Simulation summary

## orthorhombic Co3 Ir1 [Imm2]
DFT-PBE results
average distance d_avg from Ir to the 12 nearest atoms: 2.570 Å